Calculated properties

Pr4Si3S12 (R3c); r²SCAN; strongest infrared line: 482 cm-1; strongest infrared line's intensity: 1292 km/mol; total infrared intensity: 9754 km/mol; highest polar longitudinal frequency: 568 cm-1